| compound | symmetry | theory | remark | bulk modulus [GPa] |
|---|---|---|---|---|
| Mg<sub>4</sub>Te<sub>3</sub>S | No. 8 | PET-OMat-S+D3(BJ) (machine-learned potential) | - | 40 |
| TiW<sub>2</sub>ZrSi<sub>4</sub> | No. 6 | MACE-MPA-0 (machine-learned potential) | doubtful: it relaxed to a cell whose proportions differ from the given one's by over 8% | 161 |